DFT results

## ordered Mg0.25Cd0.5Hg0.25Se0.25Te0.75 (Cm, no. 8)
MACE-MPA-0+D3(BJ) (machine-learned potential) results
transverse wave speed cT in a polycrystalline solid: 1.432 km s⁻¹
Debye characteristic temperature from elastic data: 149.6 K

## Cd4Hg2S4SeTe (P1, no. 1)
PET-MAD-S 1.6 (machine-learned potential) results
transverse wave speed cT in a polycrystalline solid: 1.517 km s⁻¹
Debye characteristic temperature from elastic data: 168.6 K

## AlB3P3Sb (Cm, no. 8)
DFT-PBEsol results
transverse wave speed cT in a polycrystalline solid: 4.882 km s⁻¹
Debye characteristic temperature from elastic data: 649.6 K

## Na2S2Se2SnZn (C2, no. 5)
DFT-PBEsol results
transverse wave speed cT in a polycrystalline solid: 1.313 km s⁻¹
Debye characteristic temperature from elastic data: 149.1 K

## BiInO2Y6 (Fm-3m, no. 225)
MACE-MPA-0 (machine-learned potential) results
transverse wave speed cT in a polycrystalline solid: 2.205 km s⁻¹
Debye characteristic temperature from elastic data: 259.7 K

## Fe2Ni3Pt (P4/mmm, no. 123)
DFT-PBEsol results
transverse wave speed cT in a polycrystalline solid: 2.913 km s⁻¹
Debye characteristic temperature from elastic data: 428.4 K

## Al2AsInP2 (I-4m2, no. 119)
DFT (LDA) results
transverse wave speed cT in a polycrystalline solid: 3.302 km s⁻¹
Debye characteristic temperature from elastic data: 388.9 K

## As3Mg2PPbSi (P1, no. 1)
DFT-PBEsol results
transverse wave speed cT in a polycrystalline solid: 2.276 km s⁻¹
Debye characteristic temperature from elastic data: 258.2 K

## CaCd2MgO4 (Cmmm, no. 65)
MACE-MPA-0 (machine-learned potential) results
transverse wave speed cT in a polycrystalline solid: 3.259 km s⁻¹
Debye characteristic temperature from elastic data: 463.3 K

## ordered Sn0.5Si2.5C (Amm2, no. 38)
DFT-HSE06 results
transverse wave speed cT in a polycrystalline solid: 3.534 km s⁻¹
Debye characteristic temperature from elastic data: 470.6 K

## O8PbSi2Sn (C2/m, no. 12)
DFT-PBEsol results
transverse wave speed cT in a polycrystalline solid: 3.966 km s⁻¹
Debye characteristic temperature from elastic data: 604.3 K

## ordered Ba0.25Ca0.75AgSn (C2, no. 5)
MACE-MPA-0 (machine-learned potential) results
transverse wave speed cT in a polycrystalline solid: 1.875 km s⁻¹
Debye characteristic temperature from elastic data: 207.7 K

## ordered Ba0.75Sr0.25ZnO2 (Pm, no. 6)
rigid-ion Morse (force field) results
transverse wave speed cT in a polycrystalline solid: 2.517 km s⁻¹
Debye characteristic temperature from elastic data: 339.0 K

## Sr2BrCl3 (P-4m2)
PET-OMAD-S (machine-learned potential) results
transverse wave speed cT in a polycrystalline solid: 1.872 km s⁻¹
Debye characteristic temperature from elastic data: 204.5 K

## InLi5O4 (C2/m, no. 12)
DFT-PBEsol results
transverse wave speed cT in a polycrystalline solid: 3.185 km s⁻¹
Debye characteristic temperature from elastic data: 482.0 K

## B4Ba2CoIr2Rh (C222, no. 21)
MACE-MPA-0 (machine-learned potential) results
transverse wave speed cT in a polycrystalline solid: 2.261 km s⁻¹
Debye characteristic temperature from elastic data: 287.6 K

## Ir3Na3SSe5 (Cm, no. 8)
PET-OMAD-S (machine-learned potential) results
transverse wave speed cT in a polycrystalline solid: 1.975 km s⁻¹
Debye characteristic temperature from elastic data: 243.0 K

## Yb4Ag3PtSb4 (P-43m)
DFT-PBEsol results
transverse wave speed cT in a polycrystalline solid: 1.776 km s⁻¹
Debye characteristic temperature from elastic data: 204.0 K

## BeAg2I2Br2 (Fmm2)
DFT-PBEsol results
transverse wave speed cT in a polycrystalline solid: 1.123 km s⁻¹
Debye characteristic temperature from elastic data: 120.1 K

## AlB3P2Sb2 (P3m1, no. 156)
DFT-HSE06 results
transverse wave speed cT in a polycrystalline solid: 4.371 km s⁻¹
Debye characteristic temperature from elastic data: 559.1 K

## ordered Cs0.2Rb0.8I0.8Cl0.2 (Immm, no. 71)
PET-OMAD-S (machine-learned potential) results
transverse wave speed cT in a polycrystalline solid: 1.153 km s⁻¹
Debye characteristic temperature from elastic data: 106.5 K

## Cd4O3Se (P-43m, no. 215)
vdW-DF-cx results
transverse wave speed cT in a polycrystalline solid: 1.240 km s⁻¹
Debye characteristic temperature from elastic data: 158.8 K

## NbTa2V2 (Amm2, no. 38)
PET-MAD-S 1.6 (machine-learned potential) results
transverse wave speed cT in a polycrystalline solid: 1.797 km s⁻¹
Debye characteristic temperature from elastic data: 237.9 K

## ordered TiPtSn0.5Si0.5 (P-4m2, no. 115)
DFT-r2SCAN results
transverse wave speed cT in a polycrystalline solid: 2.708 km s⁻¹
Debye characteristic temperature from elastic data: 342.3 K

## ordered Sr0.5Ca0.5O2 (P2/c, no. 13)
SevenNet-0 (machine-learned potential) results
transverse wave speed cT in a polycrystalline solid: 3.084 km s⁻¹
Debye characteristic temperature from elastic data: 424.4 K

## ordered LuGaSi0.5Ge1.5O7 (C2/m, no. 12)
DFT-PBEsol results
transverse wave speed cT in a polycrystalline solid: 3.123 km s⁻¹
Debye characteristic temperature from elastic data: 486.2 K

## As2BaSrZn (Cmc21, no. 36)
DFT-PBEsol results
transverse wave speed cT in a polycrystalline solid: 2.229 km s⁻¹
Debye characteristic temperature from elastic data: 243.2 K

## Pt3Ni2Cu (P4/mmm)
DFT-PBEsol results
transverse wave speed cT in a polycrystalline solid: 2.398 km s⁻¹
Debye characteristic temperature from elastic data: 340.6 K

## ordered Ta0.5Nb1.5Ni (Fmm2, no. 42)
MACE-MPA-0 (machine-learned potential) results
transverse wave speed cT in a polycrystalline solid: 2.282 km s⁻¹
Debye characteristic temperature from elastic data: 304.9 K

## ordered HfTa0.5Nb1.5C2 (C2, no. 5)
PET-OMAD-S (machine-learned potential) results
transverse wave speed cT in a polycrystalline solid: 3.652 km s⁻¹
Debye characteristic temperature from elastic data: 505.1 K

## IrTi (Cmmm, no. 65)
DFT-HSE06 results
transverse wave speed cT in a polycrystalline solid: 2.565 km s⁻¹
Debye characteristic temperature from elastic data: 350.0 K

## B6Nb2W (R-3m, no. 166)
DFT-HSE06 results
transverse wave speed cT in a polycrystalline solid: 4.621 km s⁻¹
Debye characteristic temperature from elastic data: 734.9 K